Calculated properties

With optPBE-vdW, we obtain for cubic Co2 Zr1 (Fd-3m, cubic) a density of states within about 0.2 eV of the Fermi energy of 1.302 states/eV per atom.
With PBEsol, we obtain for L10 NiFe (P4/mmm, tetragonal) (uniaxial [110] strain of +0.75%) a density of states within about 0.2 eV of the Fermi energy of 0.645 states/eV per atom, an average v_F of 4.573 10⁵ m/s, a spin polarization near the Fermi level of -29.23 %, a largest local magnetic moment (spin contribution) of 2.548 μ_B, a strain energy per atom of 0.243 meV atom⁻¹ and a uniaxial normal stress (compression negative) of 1.071 GPa. In the lab, unstrained Fe0.5Ni0.5 (alloy, Fm-3m) shows an ordered moment of 2.6 μB (for Fe, neutron diffraction and magnetometry).
Calculations on tetragonal Mg1 Si2 Sr1 Zn1 (P42/mmc, tetragonal) with PBEsol yield a density of states within about 0.2 eV of the Fermi energy of 0.318 states/eV per atom, a VRH shear modulus G of 39.41 GPa, a polycrystalline Young's modulus (Hill) of 97.32 GPa, an elastic stiffness constant C11 of 115.7 GPa, an elastic stiffness constant C12 of 25.74 GPa and an elastic stiffness constant C13 of 39.38 GPa.
Calculations on tetragonal Ge1 Ti1 V1 (I4/mmm, tetragonal) (+6.75% [100]/[001] shear strain) with r2SCAN-L yield a density of states within about 0.2 eV of the Fermi energy of 0.586 states/eV per atom.
With TASK, we obtain for trigonal S1 Te1 Ti1 (P3m1, trigonal) (biaxially strained by +1.2% in the (0001) plane) a density of states within about 0.2 eV of the Fermi energy of 0.314 states/eV per atom.
With SOGGA, we obtain for Y5NiSe4 (I4/m) a density of states within about 0.2 eV of the Fermi energy of 0.687 states/eV per atom.
With PBEsol, we obtain for orthorhombic Al1 Mn3 Ta2 (Cmmm, orthorhombic) (biaxially strained by -2.4% in the (001) plane) a density of states within about 0.2 eV of the Fermi energy of 0.751 states/eV per atom, a spin polarization near the Fermi level of -66.08 %, a largest local magnetic moment (spin contribution) of 0.722 μ_B and an average in-plane normal stress (+ tensile, − compressive) of -10.29 GPa.
With MS2, we obtain for orthorhombic B4 Nb3 (Immm, orthorhombic) a density of states within about 0.2 eV of the Fermi energy of 0.292 states/eV per atom.
With PBEsol, we obtain for MnNi6 (R-3m) a density of states within about 0.2 eV of the Fermi energy of 1.683 states/eV per atom, a spin polarization near the Fermi level of -48.99 % and a largest local magnetic moment (spin contribution) of 0.617 μ_B.
With r2SCAN+SOC, we obtain for orthorhombic Mo1 Ti2 Zn2 Zr1 (Cmmm, orthorhombic) (uniaxial [001] strain of +3%) a density of states within about 0.2 eV of the Fermi energy of 0.872 states/eV per atom, a strain energy per atom of 4.215 meV atom⁻¹ and a uniaxial normal stress (compression negative) of 2.442 GPa.
With r2SCAN, we obtain for tetragonal Ag9 Pd1 (P4/m, tetragonal) a density of states within about 0.2 eV of the Fermi energy of 0.241 states/eV per atom.
Calculations on trigonal C2 Mn1 Mo3 Sn2 (P3m1, trigonal) with BEEF-vdW yield a density of states within about 0.2 eV of the Fermi energy of 0.756 states/eV per atom, a spin polarization near the Fermi level of -16.15 % and a largest local magnetic moment (spin contribution) of 2.367 μ_B.